Computed values

Within r2SCAN+rVV10, one W adatom on W(110) with substitutional Ru at x = 0.25 in the first atomic layer (remark: this method missed its lab check on metal adatoms; the added element's arrangement is assumed) is found to have an E_ads (vs. isolated atom, negative = bound) of -6.852 eV. Within RPBE//rev-vdW-DF2, the reaction cyclo[C(CHCH)CHCHCHCH]* → cyclo[C(CHC)CHCHCHCH]* + H* on Ru(10-11) (remark: not checked against measurements) is found to have a reaction energy with each species adsorbed separately of -0.38 eV. In on Si's site at the extrinsic stacking fault on (111) in SiC in F-43m (charge -1) was studied in DFT-r2SCAN (remark: not checked against measurements), where its dopant segregation energy at the site closest to the fault plane, taken from the side of the polar fault with the lower dopant energy, negative values meaning segregation is favored equals 0.067 eV and its dopant segregation energy at the most favorable site near the fault, taken from the side of the polar fault with the lower dopant energy, negative values meaning segregation is favored equals -0.031 eV. Within DFT-r2SCAN, copper segregated at the Ru(0001)∥O-terminated α-quartz SiO2(0001) coincidence interface (substituting on the most open Ru site, one solute atom per 0.82 nm², matched at 13:4 surface cells, rotated by 13.9°, SiO2 strained by -0.9% and -0.9%) (remark: not checked against measurements; an idealized interface, with no sites tried inside the SiO2) is found to have a solute binding energy relative to a substitutional site in bulk Ru, negative if bound of -0.93 eV.